According to a collision-limit estimate on PBE0-D3(BJ), the gas-phase reaction GeCl4 → GeCl3 + Cl (remark: not checked against measurements) has a maximum possible log10 k∞ at 200 °C, k∞ in s⁻¹ of -22.2, a maximum possible log10 k∞ at 300 °C, k∞ in s⁻¹ of -15.2 and a maximum possible log10 k∞ at 400 °C, k∞ in s⁻¹ of -10.3.
At the a collision-limit estimate on ωB97M-V//PBE0-D3(BJ) level, the gas-phase reaction InFCl2 → InFCl + Cl (remark: not checked against measurements) shows a maximum possible log10 k∞ at 200 °C, k∞ in s⁻¹ of -22.6, a maximum possible log10 k∞ at 300 °C, k∞ in s⁻¹ of -15.7 and a maximum possible log10 k∞ at 400 °C, k∞ in s⁻¹ of -10.8.
At the a collision-limit estimate on ωB97M(2)//PBE0-D3(BJ) level, the gas-phase reaction TaCl4 → TaCl3 + Cl (remark: not checked against measurements; a ground state's spin is unsure) shows a maximum possible log10 k∞ at 200 °C, k∞ in s⁻¹ of -29.9, a maximum possible log10 k∞ at 300 °C, k∞ in s⁻¹ of -21.9 and a maximum possible log10 k∞ at 400 °C, k∞ in s⁻¹ of -16.2.
According to a collision-limit estimate on CCSD(T)//PBE0-D3(BJ), the gas-phase reaction Se(SiMe3)Cl → SeCl + SiMe3 (remark: not checked against measurements) has a maximum possible log10 k∞ at 200 °C, k∞ in s⁻¹ of -18.3, a maximum possible log10 k∞ at 300 °C, k∞ in s⁻¹ of -12.0 and a maximum possible log10 k∞ at 400 °C, k∞ in s⁻¹ of -7.5.
At the a collision-limit estimate on PBE0-D3(BJ) level, the gas-phase reaction CrO2Me2 → CrO2Me + Me (remark: not checked against measurements) shows a maximum possible log10 k∞ at 200 °C, k∞ in s⁻¹ of -5.4, a maximum possible log10 k∞ at 300 °C, k∞ in s⁻¹ of -1.2 and a maximum possible log10 k∞ at 400 °C, k∞ in s⁻¹ of 1.7.
According to a collision-limit estimate on PBE0-D3(BJ), the gas-phase reaction ZnHI → ZnI + H (remark: not checked against measurements) has a maximum possible log10 k∞ at 200 °C, k∞ in s⁻¹ of -17.1, a maximum possible log10 k∞ at 300 °C, k∞ in s⁻¹ of -11.2 and a maximum possible log10 k∞ at 400 °C, k∞ in s⁻¹ of -7.1.
According to a collision-limit estimate on ωB97M-V//PBE0-D3(BJ), the gas-phase reaction GaHF2 → GaF2 + H (remark: not checked against measurements) has a maximum possible log10 k∞ at 200 °C, k∞ in s⁻¹ of -20.3, a maximum possible log10 k∞ at 300 °C, k∞ in s⁻¹ of -13.8 and a maximum possible log10 k∞ at 400 °C, k∞ in s⁻¹ of -9.3.
At the a collision-limit estimate on r²SCAN-D4//PBE0-D3(BJ) level, the gas-phase reaction SiCl3I → SiCl3 + I (remark: not checked against measurements) shows a maximum possible log10 k∞ at 200 °C, k∞ in s⁻¹ of -14.4, a maximum possible log10 k∞ at 300 °C, k∞ in s⁻¹ of -8.9 and a maximum possible log10 k∞ at 400 °C, k∞ in s⁻¹ of -5.1.
According to a collision-limit estimate on r²SCAN-D4//PBE0-D3(BJ), the gas-phase reaction SnCl2(PMe3) → SnCl2 + PMe3 (remark: not checked against measurements) has a maximum possible log10 k∞ at 200 °C, k∞ in s⁻¹ of 5.6, a maximum possible log10 k∞ at 300 °C, k∞ in s⁻¹ of 7.8 and a maximum possible log10 k∞ at 400 °C, k∞ in s⁻¹ of 9.3.
At the a collision-limit estimate on ωB97M-V//PBE0-D3(BJ) level, the gas-phase reaction IrCp(CO)(NMe3) → IrCp(CO) + NMe3 (remark: not checked against measurements; a ground state's spin is unsure) shows a maximum possible log10 k∞ at 200 °C, k∞ in s⁻¹ of 1.7, a maximum possible log10 k∞ at 300 °C, k∞ in s⁻¹ of 4.8 and a maximum possible log10 k∞ at 400 °C, k∞ in s⁻¹ of 7.0.
At the a collision-limit estimate on ωB97M-V//PBE0-D3(BJ) level, the gas-phase reaction Be(NMe2)2 → Be(NMe2) + NMe2 (remark: not checked against measurements) shows a maximum possible log10 k∞ at 200 °C, k∞ in s⁻¹ of -28.3, a maximum possible log10 k∞ at 300 °C, k∞ in s⁻¹ of -19.9 and a maximum possible log10 k∞ at 400 °C, k∞ in s⁻¹ of -14.0.
According to a collision-limit estimate on ωB97M-V//PBE0-D3(BJ), the gas-phase reaction Rh(CO)4 → Rh(CO)3 + CO (remark: not checked against measurements) has a maximum possible log10 k∞ at 200 °C, k∞ in s⁻¹ of 9.6, a maximum possible log10 k∞ at 300 °C, k∞ in s⁻¹ of 11.1 and a maximum possible log10 k∞ at 400 °C, k∞ in s⁻¹ of 12.2.
At the a collision-limit estimate on r²SCAN-D4//PBE0-D3(BJ) level, the gas-phase reaction PbEt4 → PbEt3 + Et (remark: not checked against measurements) shows a maximum possible log10 k∞ at 200 °C, k∞ in s⁻¹ of -0.6, a maximum possible log10 k∞ at 300 °C, k∞ in s⁻¹ of 2.9 and a maximum possible log10 k∞ at 400 °C, k∞ in s⁻¹ of 5.4.
According to a collision-limit estimate on ωB97M-V//PBE0-D3(BJ), the gas-phase reaction TiCl4(OMe2) → TiCl4 + Me2O (remark: not checked against measurements; at the collision or kT/h limit) has a maximum possible log10 k∞ at 200 °C, k∞ in s⁻¹ of 13.0.
According to a collision-limit estimate on ωB97M-V//PBE0-D3(BJ), the gas-phase reaction AuCl(N2) → AuCl + N2 (remark: not checked against measurements) has a maximum possible log10 k∞ at 200 °C, k∞ in s⁻¹ of 6.8, a maximum possible log10 k∞ at 300 °C, k∞ in s⁻¹ of 8.6 and a maximum possible log10 k∞ at 400 °C, k∞ in s⁻¹ of 9.9.
According to a collision-limit estimate on ωB97M-V//PBE0-D3(BJ), the gas-phase reaction BH3(CO) → BH3 + CO (remark: not checked against measurements) has a maximum possible log10 k∞ at 200 °C, k∞ in s⁻¹ of 5.3, a maximum possible log10 k∞ at 300 °C, k∞ in s⁻¹ of 7.3 and a maximum possible log10 k∞ at 400 °C, k∞ in s⁻¹ of 8.8.
According to a collision-limit estimate on CCSD(T)//PBE0-D3(BJ), the gas-phase reaction SnMe(OMe)3 → SnMe(OMe)2 + OMe (remark: not checked against measurements) has a maximum possible log10 k∞ at 200 °C, k∞ in s⁻¹ of -17.1, a maximum possible log10 k∞ at 300 °C, k∞ in s⁻¹ of -10.6 and a maximum possible log10 k∞ at 400 °C, k∞ in s⁻¹ of -6.1.
At the a collision-limit estimate on r²SCAN-D4//PBE0-D3(BJ) level, the gas-phase reaction Pt(CO)3(SMe2) → Pt(CO)2(SMe2) + CO (remark: not checked against measurements) shows a maximum possible log10 k∞ at 200 °C, k∞ in s⁻¹ of 8.6, a maximum possible log10 k∞ at 300 °C, k∞ in s⁻¹ of 10.1 and a maximum possible log10 k∞ at 400 °C, k∞ in s⁻¹ of 11.2.
At the a collision-limit estimate on PBE0-D3(BJ) level, the gas-phase reaction HfCl(OMe)3 → Hf(OMe)3 + Cl (remark: not checked against measurements) shows a maximum possible log10 k∞ at 200 °C, k∞ in s⁻¹ of -37.6, a maximum possible log10 k∞ at 300 °C, k∞ in s⁻¹ of -27.7 and a maximum possible log10 k∞ at 400 °C, k∞ in s⁻¹ of -20.8.
According to a collision-limit estimate on ωB97M-V//PBE0-D3(BJ), the gas-phase reaction [Y(NEt2)3]2 → 2 Y(NEt2)3 (remark: not checked against measurements) has a maximum possible log10 k∞ at 200 °C, k∞ in s⁻¹ of -4.0, a maximum possible log10 k∞ at 300 °C, k∞ in s⁻¹ of 0.2 and a maximum possible log10 k∞ at 400 °C, k∞ in s⁻¹ of 3.2.
According to a collision-limit estimate on ωB97M(2)//PBE0-D3(BJ), the gas-phase reaction BMe2(OH) → BMe2 + OH (remark: not checked against measurements) has a maximum possible log10 k∞ at 200 °C, k∞ in s⁻¹ of -50.5, a maximum possible log10 k∞ at 300 °C, k∞ in s⁻¹ of -38.4 and a maximum possible log10 k∞ at 400 °C, k∞ in s⁻¹ of -29.9.
According to a collision-limit estimate on ωB97M(2)//PBE0-D3(BJ), the gas-phase reaction AlCl2(dmp) → AlCl2 + dmp (dmp: 3-dimethylaminopropyl) (remark: not checked against measurements) has a maximum possible log10 k∞ at 200 °C, k∞ in s⁻¹ of -31.0, a maximum possible log10 k∞ at 300 °C, k∞ in s⁻¹ of -21.9 and a maximum possible log10 k∞ at 400 °C, k∞ in s⁻¹ of -15.5.
According to a collision-limit estimate on CCSD(T)//PBE0-D3(BJ), the gas-phase reaction TeCl(NEtMe) → TeCl + NEtMe (remark: not checked against measurements; spin-orbit coupling is treated only roughly) has a maximum possible log10 k∞ at 200 °C, k∞ in s⁻¹ of -3.3, a maximum possible log10 k∞ at 300 °C, k∞ in s⁻¹ of 0.5 and a maximum possible log10 k∞ at 400 °C, k∞ in s⁻¹ of 3.2.
At the a collision-limit estimate on ωB97M-V//PBE0-D3(BJ) level, the gas-phase reaction [YH3]2 → 2 YH3 (remark: not checked against measurements) shows a maximum possible log10 k∞ at 200 °C, k∞ in s⁻¹ of -10.4, a maximum possible log10 k∞ at 300 °C, k∞ in s⁻¹ of -5.2 and a maximum possible log10 k∞ at 400 °C, k∞ in s⁻¹ of -1.6.
According to a collision-limit estimate on ωB97M-V//PBE0-D3(BJ), the gas-phase reaction In(acnac) → In + acnac (acnac: 4-methylamino-3-penten-2-onato) (remark: not checked against measurements; spin-orbit coupling is treated only roughly) has a maximum possible log10 k∞ at 200 °C, k∞ in s⁻¹ of -20.6, a maximum possible log10 k∞ at 300 °C, k∞ in s⁻¹ of -14.1 and a maximum possible log10 k∞ at 400 °C, k∞ in s⁻¹ of -9.5.
According to a collision-limit estimate on CCSD(T)//PBE0-D3(BJ), the gas-phase reaction GaH2(NMe2) → GaH(NMe2) + H (remark: not checked against measurements) has a maximum possible log10 k∞ at 200 °C, k∞ in s⁻¹ of -21.3, a maximum possible log10 k∞ at 300 °C, k∞ in s⁻¹ of -14.6 and a maximum possible log10 k∞ at 400 °C, k∞ in s⁻¹ of -9.9.
According to a collision-limit estimate on ωB97M-V//PBE0-D3(BJ), the gas-phase reaction WH6 → WH5 + H (remark: not checked against measurements) has a maximum possible log10 k∞ at 200 °C, k∞ in s⁻¹ of -11.9, a maximum possible log10 k∞ at 300 °C, k∞ in s⁻¹ of -6.7 and a maximum possible log10 k∞ at 400 °C, k∞ in s⁻¹ of -3.1.
At the a collision-limit estimate on CCSD(T)//PBE0-D3(BJ) level, the gas-phase reaction [MoH5]2 → 2 MoH5 (remark: not checked against measurements) shows a maximum possible log10 k∞ at 200 °C, k∞ in s⁻¹ of -19.2, a maximum possible log10 k∞ at 300 °C, k∞ in s⁻¹ of -12.5 and a maximum possible log10 k∞ at 400 °C, k∞ in s⁻¹ of -7.8.
According to a collision-limit estimate on ωB97M-V//PBE0-D3(BJ), the gas-phase reaction TaCl4(dmae) → TaCl4 + dmae (dmae: 2-dimethylaminoethoxo) (remark: not checked against measurements; unsure, as CCSD(T) disagrees) has a maximum possible log10 k∞ at 200 °C, k∞ in s⁻¹ of -29.6, a maximum possible log10 k∞ at 300 °C, k∞ in s⁻¹ of -20.7 and a maximum possible log10 k∞ at 400 °C, k∞ in s⁻¹ of -14.5.
At the a collision-limit estimate on r²SCAN-D4//PBE0-D3(BJ) level, the gas-phase reaction TiCl → Ti + Cl (remark: not checked against measurements; a ground state's spin is unsure) shows a maximum possible log10 k∞ at 200 °C, k∞ in s⁻¹ of -39.5, a maximum possible log10 k∞ at 300 °C, k∞ in s⁻¹ of -30.1 and a maximum possible log10 k∞ at 400 °C, k∞ in s⁻¹ of -23.4.
At the a collision-limit estimate on PBE0-D3(BJ) level, the gas-phase reaction Cr(CO)5(py) → Cr(CO)5 + pyridine (py: pyridine) (remark: not checked against measurements) shows a maximum possible log10 k∞ at 200 °C, k∞ in s⁻¹ of 3.8, a maximum possible log10 k∞ at 300 °C, k∞ in s⁻¹ of 6.5 and a maximum possible log10 k∞ at 400 °C, k∞ in s⁻¹ of 8.4.
At the a collision-limit estimate on ωB97M(2)//PBE0-D3(BJ) level, the gas-phase reaction Ir(acac)(cod) → Ir(cod) + acac (acac: acetylacetonato, cod: 1,5-cyclooctadiene) (remark: not checked against measurements) shows a maximum possible log10 k∞ at 200 °C, k∞ in s⁻¹ of -35.0, a maximum possible log10 k∞ at 300 °C, k∞ in s⁻¹ of -25.1 and a maximum possible log10 k∞ at 400 °C, k∞ in s⁻¹ of -18.1.